| Formula | Space group | System | Method | Result |
|---|---|---|---|---|
| t-zirconia | - | strained +1.12% in shear between [110] and [001] | DFT (PBEsol) | strain energy 0.139 meV/atom; shear stress σs 0.358 GPa |
| RuMoSi₄ | Cmme | - | DFT (PBE) | volume per atom 13.5 Å³/atom |
| LiBeAs | P4/nmm | biaxial ε∥ = +0.75%, (110) plane | GW (G0W0@PBE) | computed Eg 1.79 eV |
| VNbN₂ | P3m1 | under 10 GPa | DFT (PBEsol) | near-Fermi-level density of states (DOS, window half-width ≈ 0.4 eV) 0.542 states/eV per atom |